DFT results

- gaseous GeCl3(acac), name: (acetylacetonato)trichlorogermane: ωB97M-V//ωB97X-D3(BJ) (remark: not checked against measurements) vertical ionization energy 9.71 eV, adiabatic ionization energy (the cation is rearranged) 8.91 eV, vertical electron affinity 0.84 eV, adiabatic electron affinity 1.43 eV, anion vertical detachment energy 1.90 eV
- gaseous HfCl3(OCH2CF3), name: trichloro(2,2,2-trifluoroethoxo)hafnium: ωB97M-V//ωB97X-D3(BJ) (remark: not checked against measurements) vertical ionization energy 11.67 eV, adiabatic ionization energy (the cation is rearranged) 10.67 eV, vertical electron affinity 0.10 eV, adiabatic electron affinity 0.95 eV, anion vertical detachment energy 2.47 eV
- gaseous WCp(CO)(NO), name: carbonyl(cyclopentadienyl)(nitrosyl)tungsten: ωB97M-V//ωB97X-D3(BJ) (remark: not checked against measurements; the double hybrid and the other functionals disagree; a ground state's spin is unsure) vertical ionization energy 7.16 eV, adiabatic ionization energy 6.97 eV
- gaseous GeH2(SMe2), name: (dimethyl sulfide)dihydridogermanium: ωB97M-V//ωB97X-D3(BJ) (remark: not checked against measurements) vertical ionization energy 7.87 eV, adiabatic ionization energy 7.24 eV, adiabatic electron affinity (the anion is in loosely held pieces) 0.37 eV, anion vertical detachment energy (the anion is in loosely held pieces) 1.30 eV
- gaseous ZrI4, name: zirconium tetraiodide: B2GP-PLYP-D3(BJ)//ωB97X-D3(BJ) vertical ionization energy 9.31 eV
- gaseous Re(NMe2), name: (dimethylamido)rhenium: r2SCAN-D4//ωB97X-D3(BJ) (remark: not checked against measurements) vertical ionization energy 6.46 eV, vertical electron affinity 0.50 eV, adiabatic electron affinity 0.67 eV
- gaseous AsH2(iPr), name: isopropylarsine: CCSD(T)//ωB97X-D3(BJ) vertical ionization energy 9.29 eV, adiabatic ionization energy 8.69 eV
- gaseous WF(OH), name: fluoro(hydroxo)tungsten: CCSD(T)//ωB97X-D3(BJ) (remark: not checked against measurements; a ground state's spin is unsure) vertical ionization energy 7.68 eV, adiabatic ionization energy 7.65 eV, vertical electron affinity 0.69 eV, adiabatic electron affinity 0.84 eV
- gaseous PbO, name: lead monoxide: PBE0-D3(BJ)//ωB97X-D3(BJ) (remark: not checked against measurements) vertical ionization energy 9.30 eV, adiabatic ionization energy 8.96 eV, vertical electron affinity 0.77 eV, adiabatic electron affinity 0.86 eV, anion vertical detachment energy 0.89 eV
- gaseous Pt(MeCp), name: (methylcyclopentadienyl)platinum: r2SCAN-D4//ωB97X-D3(BJ) (remark: not checked against measurements) vertical ionization energy 7.17 eV, vertical electron affinity 1.18 eV, adiabatic electron affinity (the anion is rearranged) 1.33 eV
- gaseous CClBr2, name: dibromochloromethyl radical: PBE0-D3(BJ)//ωB97X-D3(BJ) (remark: not checked against measurements) vertical ionization energy 8.28 eV, vertical electron affinity 0.87 eV, adiabatic electron affinity 2.06 eV, anion vertical detachment energy 3.12 eV
- gaseous MgMeCl, name: chloro(methyl)magnesium: ωB97M-V//ωB97X-D3(BJ) (remark: not checked against measurements) vertical ionization energy 10.03 eV, adiabatic ionization energy 9.29 eV, adiabatic electron affinity 0.39 eV, anion vertical detachment energy 0.97 eV
- gaseous BClI2, name: chlorodiiodoborane: B2GP-PLYP-D3(BJ)//ωB97X-D3(BJ) vertical ionization energy 9.41 eV
- gaseous Te(iPr)F, name: fluoro(isopropyl)tellurium: r2SCAN-D4//ωB97X-D3(BJ) (remark: not checked against measurements) vertical ionization energy 8.11 eV, adiabatic ionization energy 8.05 eV, vertical electron affinity 0.35 eV, adiabatic electron affinity 1.12 eV, anion vertical detachment energy 1.94 eV
- gaseous InF2Cl, name: chlorodifluoroindium: r2SCAN-D4//ωB97X-D3(BJ) (remark: not checked against measurements) vertical ionization energy 12.12 eV, adiabatic ionization energy 11.66 eV, vertical electron affinity 1.34 eV, adiabatic electron affinity 2.54 eV, anion vertical detachment energy 3.52 eV
- gaseous SnI3, name: tin triiodide: B2GP-PLYP-D3(BJ)//ωB97X-D3(BJ) (remark: not checked against measurements) vertical ionization energy 8.14 eV, adiabatic ionization energy 7.64 eV, adiabatic electron affinity 3.87 eV
- gaseous InMe(iPr), name: isopropyl(methyl)indium: B2GP-PLYP-D3(BJ)//ωB97X-D3(BJ) (remark: not checked against measurements) vertical ionization energy 6.56 eV, adiabatic ionization energy 5.65 eV, vertical electron affinity 0.88 eV, adiabatic electron affinity 1.26 eV, anion vertical detachment energy 1.46 eV
- gaseous ScMe2, name: dimethylscandium: B2GP-PLYP-D3(BJ)//ωB97X-D3(BJ) (remark: not checked against measurements) vertical ionization energy 6.17 eV, adiabatic ionization energy 6.06 eV, vertical electron affinity 0.72 eV, adiabatic electron affinity 0.78 eV, anion vertical detachment energy 0.78 eV
- gaseous MoO2HCl, name: chlorohydridodioxomolybdenum: ωB97M-V//ωB97X-D3(BJ) (remark: not checked against measurements) vertical ionization energy 12.04 eV, adiabatic ionization energy (the cation is rearranged) 8.74 eV, vertical electron affinity 2.01 eV, adiabatic electron affinity 2.59 eV, anion vertical detachment energy 3.04 eV
- gaseous AlH2(nPr), name: dihydrido(propyl)aluminium: B2GP-PLYP-D3(BJ)//ωB97X-D3(BJ) vertical ionization energy 9.72 eV, adiabatic ionization energy 8.70 eV
- gaseous Ga(MeCp)Me, name: methyl(methylcyclopentadienyl)gallium: r2SCAN-D4//ωB97X-D3(BJ) (remark: not checked against measurements) vertical ionization energy 6.76 eV, adiabatic ionization energy 5.34 eV, vertical electron affinity 0.65 eV, adiabatic electron affinity (the anion is rearranged) 1.49 eV, anion vertical detachment energy (the anion is rearranged) 2.17 eV
- gaseous AlCl(NH2), name: amidochloroaluminium: ωB97M-V//ωB97X-D3(BJ) (remark: not checked against measurements) vertical ionization energy 8.19 eV, adiabatic ionization energy 7.16 eV, vertical electron affinity 1.33 eV, adiabatic electron affinity 1.79 eV, anion vertical detachment energy 2.21 eV
- gaseous 4-MeOC6H4NH2, name: 4-methoxyaniline: B2GP-PLYP-D3(BJ)//ωB97X-D3(BJ) vertical ionization energy 7.39 eV, adiabatic ionization energy 6.99 eV
- gaseous Sb(SH)3, name: tris(sulfanyl)antimony: B2GP-PLYP-D3(BJ)//ωB97X-D3(BJ) (remark: not checked against measurements) vertical ionization energy 9.04 eV, adiabatic ionization energy 8.63 eV, vertical electron affinity 0.07 eV, adiabatic electron affinity 1.13 eV, anion vertical detachment energy 2.61 eV